DFT results

- trigonal PbB2O3F2 (P31m): r2SCAN, static, by perturbation theory static powder d_eff 1.75 pm/V, largest static nonlinear optical coefficient d for parallel polarisations 2.14 pm/V
- orthorhombic niobium dioxide chloride (Ama2): r2SCAN, static, by perturbation theory static powder d_eff 12.90 pm/V, largest static nonlinear optical coefficient d for parallel polarisations 27.17 pm/V
- triclinic HBTeO4 (P1): r2SCAN, static, by perturbation theory static powder d_eff 5.96 pm/V, largest static nonlinear optical coefficient d for parallel polarisations 10.79 pm/V
- BN (F-43m): r2SCAN, static, by perturbation theory static powder d_eff 2.09 pm/V, largest static nonlinear optical coefficient d for parallel polarisations 2.85 pm/V
- tetragonal BaAg2GeS4 (I-42m): r2SCAN, static, by perturbation theory static powder d_eff 6.49 pm/V, largest static nonlinear optical coefficient d for parallel polarisations 8.86 pm/V
- ferroelectric KDP (potassium dihydrogen phosphate): r2SCAN, static, by perturbation theory static powder d_eff 0.34 pm/V, largest static nonlinear optical coefficient d for parallel polarisations 0.57 pm/V
- monoclinic lithium indium diphosphate (P2_1): r2SCAN, static, by perturbation theory static powder d_eff 0.16 pm/V, largest static nonlinear optical coefficient d for parallel polarisations 0.23 pm/V
- hexagonal cesium lead carbonate fluoride (P-6m2): r2SCAN, static, by perturbation theory static powder d_eff 5.57 pm/V, largest static nonlinear optical coefficient d for parallel polarisations 8.07 pm/V
- LuHBr2 (R3m): r2SCAN, static, by perturbation theory static powder d_eff 0.31 pm/V, largest static nonlinear optical coefficient d for parallel polarisations 0.41 pm/V
- NbMoO5Cl (Cm): r2SCAN, static, by perturbation theory static powder d_eff 18.07 pm/V, largest static nonlinear optical coefficient d for parallel polarisations 32.23 pm/V
- Tl2WO3(TeO3) (R3m): r2SCAN, static, by perturbation theory static powder d_eff 7.56 pm/V, largest static nonlinear optical coefficient d for parallel polarisations 9.84 pm/V
- cristobalite-type boron arsenate (I-4): r2SCAN, static, by perturbation theory static powder d_eff 2.45 pm/V, largest static nonlinear optical coefficient d for parallel polarisations 3.35 pm/V
- wurtz-stannite Li2CdSnS4: r2SCAN, static, by perturbation theory static powder d_eff 5.74 pm/V, largest static nonlinear optical coefficient d for parallel polarisations 11.60 pm/V
- rhombohedral CaLaO(BO3) (R3): r2SCAN, static, by perturbation theory static powder d_eff 2.75 pm/V, largest static nonlinear optical coefficient d for parallel polarisations 4.01 pm/V
- rhombohedral KBe2(CO3)2F (R3): r2SCAN, static, by perturbation theory static powder d_eff 0.99 pm/V, largest static nonlinear optical coefficient d for parallel polarisations 1.44 pm/V
- cubic SrOsCdH6 (F-43m): r2SCAN, static, by perturbation theory static powder d_eff 16.92 pm/V, largest static nonlinear optical coefficient d for parallel polarisations 23.12 pm/V
- orthorhombic RhAsS (Pca2_1): r2SCAN, static, by perturbation theory static powder d_eff 8.75 pm/V, largest static nonlinear optical coefficient d for parallel polarisations 15.62 pm/V
- rhombohedral Tl3(HPO3)(OH) (R3): r2SCAN, static, by perturbation theory static powder d_eff 6.87 pm/V, largest static nonlinear optical coefficient d for parallel polarisations 9.07 pm/V
- orthorhombic gallium phosphate (C222_1): r2SCAN, static, by perturbation theory static powder d_eff 0.58 pm/V, largest static nonlinear optical coefficient d for parallel polarisations 0.79 pm/V
- CsGaH4 (Imm2): r2SCAN, static, by perturbation theory static powder d_eff 0.72 pm/V, largest static nonlinear optical coefficient d for parallel polarisations 1.25 pm/V
- CsTlSe (P3m1): r2SCAN, static, by perturbation theory static powder d_eff 16.42 pm/V, largest static nonlinear optical coefficient d for parallel polarisations 22.33 pm/V
- hexagonal lithium cadmium borate: r2SCAN, static, by perturbation theory static powder d_eff 2.20 pm/V, largest static nonlinear optical coefficient d for parallel polarisations 3.19 pm/V
- rhombohedral Pb2MgTeO6 (R3): r2SCAN, static, by perturbation theory static powder d_eff 1.53 pm/V, largest static nonlinear optical coefficient d for parallel polarisations 2.29 pm/V